Simulation summary

1. ordered Sn$_{0.5}$Si$_{0.5}$O$_2$ (P$\bar{3}$m1, No. 164): HSE06@PBE calculated minimum vertical band gap 3.508 eV
2. cubic PbTiO3 (Pm-3m): revPBE calculated minimum vertical band gap 1.690 eV